First-principles data

NaGe2N3 (space group Cc, No. 9)
functional: r²SCAN
calculated band gap: 2.14 eV

α-ZrSi (space group Pnma)
functional: r²SCAN
calculated band gap: 0.00 eV
measured: band gap = 0 eV (B27, metallic, no gap)

Ga2Se2S (space group Cc)
functional: HSE
calculated band gap: 2.70 eV

Li3TaTe4 (space group P-43m, No. 215)
functional: r²SCAN+rVV10
calculated band gap: 1.95 eV